Simulation summary

a MoS2/WS2/WS2 van der Waals heterostructure (bottom/middle/top) in the AbA/CaC/AbA configuration (stacking order: bottom → top, anions: uppercase, in-plane lattices: strained to match) was studied in optB86b-vdW (remark: not checked against measurements; this method probably binds layers somewhat too strongly), where its layer-layer binding energy per vdW interface equals 25.02 meV/Å².
AP-stacked bilayer CaI2 along the sliding path from AbC AcB to AbC BaC (site order: bottom to top, uppercase = anion) was studied in LDA (remark: not checked against measurements; the LDA lacks long-range dispersion), where its interlayer binding energy equals 6.93 meV/Å².